First-principles data

According to GGA-PBEsol, BiInGa₂O₆ (space group R3, #146) has a crystallographic density D_x of 8.056 g/cm^3, an avg. NN distance r_NN of 2.008 angstrom, an a-axis lattice constant of 5.391 angstrom, a c of 13.74 angstrom and an average Bi-site bond length (6 nearest neighbors) of 2.369 angstrom. At the GGA-PBEsol level, InSn (space group P6₃/mmc, #194) shows a crystallographic density D_x of 6.862 g/cm^3, an avg. NN distance r_NN of 3.053 angstrom, an a-axis lattice constant of 4.464 angstrom, a c of 6.551 angstrom and a shortest interatomic distance involving Sn of 3.053 angstrom. Experimentally, Sb2Te3 (R-3m) has a density of 6.29 g/cm³ (solid at its melting point). At the PBE+D3(BJ) level, Sb₂Te₃ (space group C2/c, #15) shows a crystallographic density D_x of 6.990 g/cm^3, an avg. NN distance r_NN of 2.967 angstrom, an a-axis lattice constant of 9.841 angstrom, a b-axis length of 8.247 angstrom, a c of 7.595 angstrom and an angle between the a and c axes of the conventional cell of 105.1 °. Measurements on AlCo (Pm-3m) find a density of 6.04 g/cm³ (given as specific gravity). According to GGA-PBEsol, AlCo (space group P-6m2, #187) has a crystallographic density D_x of 5.997 g/cm^3, an avg. NN distance r_NN of 2.441 angstrom, an a-axis lattice constant of 2.706 angstrom, a c of 3.753 angstrom and an average Al-site bond length (6 nearest neighbors) of 2.441 angstrom.